According to DFT-r2SCAN, a neutral Gd vacancy in Gd2ReO5 in P4/n, no. 85 (Gd-rich) has an E_form of 10.7 eV.